DFT-r2SCAN predicts that LaMgSiB₃ [I4/mmm, #139] has an energy above the lowest-energy combination of other phases of 30 meV atom⁻¹ and a DOS at the Fermi level of 0.13 per eV per atom.

r2SCAN+rVV10 predicts that BaAg2SiSe4 [I222] has a V/N of 26 Å³/atom.

G₀W₀@r2SCAN, before the exciton gives NaBa2AgO4 [I4/mmm] a theoretical G0W0 band gap without excitonic effects of 3.11 eV.

r2SCAN+rVV10 predicts that ZrOF₂·2H₂O [Pnnm, #58] (remark: without LO-TO splitting) has an ω_max(Γ) of 3397 cm^-1.

r2SCAN, from the optical spectrum predicts that KPtB [Cmce, #64] has a conduction-electron plasma energy of 3.28 eV.

r2SCAN+rVV10 gives RbAgTe [P4/nmm, #129] a formation energy from the elements of -0.7 eV per atom.

r2SCAN+rVV10 predicts that K₂MoO₃S [C2/m, #12] has a frequency of the lowest Γ-point optical mode of 61 cm^-1 and a highest zone-centre vibrational frequency including the LO shift of 924 cm^-1.

DFT-r2SCAN predicts that BaAg₂Bi₂ [P4/nmm, #129] (species: O2) has an exothermicity of the O₂ uptake reaction of 6.66 eV per molecule and a first-step gravimetric O₂ capacity of 0.7 %.